Computed values

Formula & Case & Theory & Remark & Ga-N bond length (min) [Å] & Largest bond length d(Ga–N) [Å] & Ga–Cl bond length to the adsorbate [Å] \\
\hline
GaN(10-10), with one F on each top Ga and one H on each top N & surface Ga atom (bonded to 3 N, and to Cl of the adsorbate; 1.6 Å below the adsorbate-free surface's top heavy atom) beside reacted HfCl4 (turned into Cl4FHf (with F from the slab, on F and Ga)), surface concentration Γ = 1.01 nm⁻² & r2SCAN+rVV10 & other products may be lower & 1.93 & 1.94 & 2.19 \\